Calculations on isolated Ta(ads) on biaxially strained Cu(110) (ε = −1.5%, compressive) with r²SCAN+rVV10 (remark: the adatom is metastable, as it's lower once it enters or rearranges the surface; the adatom is partly embedded, or the surface buckles under it) yield an energy change on swapping places with a surface atom of -0.654 eV.